Calculated properties

Si(100)-(2×1) with two H atoms per dimer, one at each end, adsorbed product of the step Si-H* + Hf(NEtMe)4 → Si-NEtMe* + HfH(NEtMe)3, coverage 0.85 per nm² / r2SCAN on r2SCAN+rVV10 geometries (remark: the product may have lower forms) / adsorbate-induced vacuum level shift relative to the adsorbate-free surface -0.30 eV
amorphous Al$_2$O$_3$ surface at a coverage of 7.2 F atoms per nm², intact adsorbed acetic acid, coverage 0.90 per nm² / r2SCAN on r2SCAN+rVV10 geometries (remark: one small patch, and a learned potential made the glass; the surface is metastable, as it has a lower form) / adsorbate-induced vacuum level shift relative to the adsorbate-free surface -1.33 eV
amorphous SiO$_2$ bearing 4.1 silicon-bound CH$_3$ groups per square nanometer, reacted acetone (turned into C4H9O (with CH3 from the slab, on Si)), coverage 0.69 per nm² / r2SCAN on r2SCAN+rVV10 geometries (remark: one small patch, and a learned potential made the glass; other products may be lower) / adsorbate-induced vacuum level shift relative to the adsorbate-free surface -0.21 eV
hydroxylated monoclinic HfO2(-111), with 2.3 terminal OH and 2.3 bridging OH per nm², intact adsorbed tBuCOOH, coverage 0.76 per nm² / r2SCAN on r2SCAN+rVV10 geometries (remark: at best metastable, as a reacted form is lower) / adsorbate-induced vacuum level shift relative to the adsorbate-free surface -0.40 eV
clean β-Si$_3$N$_4$(10$\bar{1}$0) surface, reacted HF (split into F (on Si) and H (on N)), coverage 0.76 per nm² / r2SCAN on r2SCAN+rVV10 geometries (remark: other products may be lower) / adsorbate-induced vacuum level shift relative to the adsorbate-free surface -0.08 eV